First-principles data

DFT (r2SCAN) gives Al solute at the Σ19 (116)/[1-10] symmetrical tilt grain boundary of bcc Mo (solute swapped for a Mo atom 3.3 Å from the plane of the boundary, one per 0.61 nm² of boundary area) (remark: this method missed its lab check) a segregation energy from a substitutional site in bulk Mo (negative if bound) of -0.15 eV.